Q: What does HSEsol give for NaZnAlSb2 in No. 119?
A: The calculated bandgap energy is 0.1 eV.

Task: estimate the r²SCAN result for CuSnF7 in I4mm.
Answer: maximum local moment m_max 1.07 Bohr magnetons, net magnetization 0.00 T and lowest energy among non-FM spin configurations, referenced to FM -175 meV per magnetic atom

Q: What does HSEsol give for Cu2Si2S5 in No. 1?
A: The calculated bandgap energy is 2.8 eV.

Q: What does r²SCAN+rVV10 give for BeBO2Br in No. 4?
A: The bulk modulus B_0 is 30 GPa.

Task: estimate the r²SCAN+U result for AgUF6 in No. 206.
Answer: volumetric mass density 6.07 g/cc and formation energy ΔE_cp relative to the most competing phases -55 meV/atom

Task: estimate the PBE result for SrCo2Ge2 in No. 139.
Answer: formation enthalpy -0.4 eV per atom

Q: What does r²SCAN give for RaPt in No. 194?
A: The volume is 32 Å³ per atom.

Q: What does PBEsol give for YbAs2O4Cl in Pnc2?
A: The f-electron excitation energy to the unoccupied bands in the Hubbard-I approximation is 8.0 eV.

Task: estimate the r²SCAN result for Pd2InAs in P4/mmm.
Answer: volume 19 Å³ per atom

Q: What does PBE give for Ba2HfSnO6 in No. 225?
A: The formation enthalpy is -2.8 eV per atom.

Q: What does r²SCAN+rVV10 give for Li2CaGeO4 in No. 121?
A: The net spin moment is 0.0 Bohr magnetons per atom.

Q: What does r²SCAN give for NaEuAlNbO6 in No. 8?
A: The volumetric mass density is 5.85 g/cc, the formation energy ΔE_cp relative to the most competing phases is 53 meV/atom, the cohesive energy is 6.00 eV per atom and the electronic density of states at the Fermi level N(E_F) is 0.08 per eV per atom.